First-principles data

compound	symmetry	system	theory	remark	result
barium bismuth niobium oxide (Ba2BiNbO6)	R3, rhombohedral	V_O× (3-fold site), 30-atom cell, chemical potentials of the pure elements	SCAN+rVV10	doubtful: it includes the strain energy of another functional's geometry	E_form 3.77 eV
NiC4N2H8O4	C2/m, monoclinic	-	DFT-PBEsol	-	highest spin moment of any atom 1.577 μB